Calculated properties

| Compound | Case | Method | Remark | Vertical PL energy, valence band hole captured by the defect at q = -1 [eV] | Vertical absorption energy for exciting a valence band electron to the defect at charge 0 [eV] |
|---|---|---|---|---|---|
| monoclinic hafnium dioxide | V_O-Zr_Hf pair, on the O site with 4 Hf neighbours at a mean 2.20 Å, net spin 0 μB at charge 0 and 1 μB at charge -1 | DD-r2SCAN | the host also self-traps holes; such values missed their lab check | 4.77 | 6.41 |